DFT results

When iPrOH adsorbed on Ge(100)-(2×1), with one OH and one H on each dimer, and every OH on the same side of the row (undissociated, 0.78 molecules/nm²) is calculated with RPBE-D3//r2SCAN+rVV10 (remark: not checked against measurements), the E_ads (negative for stable adsorption) is -0.75 eV.
We ran ωB97M-V//r2SCAN+rVV10 on CHF3 adsorbed on hydroxylated monoclinic HfO2(001), with 7.6 bridging OH per nm² (coverage 0.95 per nm², intact) (remark: not checked against measurements) and found that its E_ads (negative for stable adsorption) is -0.49 eV.
We ran optB88-vdW//rev-vdW-DF2 on Si2Cl6 adsorbed on Si-terminated NbSi2(10-12) precovered with 3.3 N(CH3)2 per nm² (1.53 nm² cell) (remark: the same calculation in rev-vdW-DF2 missed its lab check on clean surfaces; an adsorbed state may be short-lived) and found that its adsorption energy (negative values indicate binding) is -0.83 eV and its adsorption energy relative to that on the clean surface (positive = destabilized) is -0.16 eV.
When AlH(CH3)2 adsorbed on Al-terminated RuAl(100) precovered with 1.9 chd per nm² (1.61 nm² cell, chd: 1,3-cyclohexadiene) is calculated with RPBE//rev-vdW-DF2 (remark: the same calculation in rev-vdW-DF2 missed its lab check on clean surfaces), the adsorption energy (negative values indicate binding) is -1.02 eV.